Computed values

211 MAX phase Ta2AlC, Zr substituting for Ta (Zr_Ta), 6.25% Zr / r2SCAN meta-GGA / density of states within about 0.4 eV of the Fermi level 0.288 states/eV per atom
Sc2IrCo (P4/mmm) / DFT (PBEsol) / density of states within about 0.4 eV of the Fermi level 0.414 states/eV per atom / spin polarisation near the Fermi level 11.81 % / largest spin moment on one atom 0.332 μB
Cu6InO8 (No. 139) / SCAN+rVV10 / density of states within about 0.4 eV of the Fermi level 0.432 states/eV per atom
L10 VRh, Nb substituting for Rh (Nb_Rh), 1 in 16 / HSEsol / density of states within about 0.4 eV of the Fermi level 0.546 states/eV per atom
Cr2Pd9Sb (No. 123) / HLE17 / density of states within about 0.4 eV of the Fermi level 0.887 states/eV per atom / spin polarisation near the Fermi level 41.13 % / largest spin moment on one atom 4.081 μB
Sr8Pd5Au (No. 82) / HSE06 hybrid DFT / density of states within about 0.4 eV of the Fermi level 0.397 states/eV per atom
HfSc8Ge3N3 (No. 1), close pair / r2SCAN meta-GGA / density of states within about 0.4 eV of the Fermi level 0.583 states/eV per atom
Y4Ir3Au (No. 123), Ta substituting for Y (Ta_Y) (13-fold site), 12.5% Ta / HSE06 hybrid DFT / density of states within about 0.4 eV of the Fermi level 0.465 states/eV per atom
TiTe4 (P4/mcc) / HISS / density of states within about 0.4 eV of the Fermi level 0.139 states/eV per atom
Ni7GeSb2P2 (No. 139), In substituting for Ge (In_Ge), 1 in 4 / rev-vdW-DF2 / density of states within about 0.4 eV of the Fermi level 0.423 states/eV per atom
Y5Co2Si (No. 69), Hf substituting for Y (Hf_Y) (5-fold site), 1 in 20 / r2SCAN meta-GGA / density of states within about 0.4 eV of the Fermi level 0.896 states/eV per atom
Ru3PtGa4 (R-3m) / HSE06 hybrid DFT / density of states within about 0.4 eV of the Fermi level 0.206 states/eV per atom
PtAgCu3 (No. 107), neutral vacant Pt site (Va_Pt), 45-atom cell / r2SCAN meta-GGA / density of states within about 0.4 eV of the Fermi level 0.350 states/eV per atom
Hf2Zr2N3 (No. 8), C substituting for N (C_N) (site 3 of 6), 1 in 18 / HSE06 hybrid DFT (remark: doubtful: this method may have relaxed the cell to another structure than the given one) / density of states within about 0.4 eV of the Fermi level 0.355 states/eV per atom
Hf2TaAu (No. 123), Mo substituting for Ta (Mo_Ta), 1 in 8 / r2SCAN meta-GGA / density of states within about 0.4 eV of the Fermi level 0.886 states/eV per atom
YZr2Pd9 (No. 123) / HISS / density of states within about 0.4 eV of the Fermi level 0.101 states/eV per atom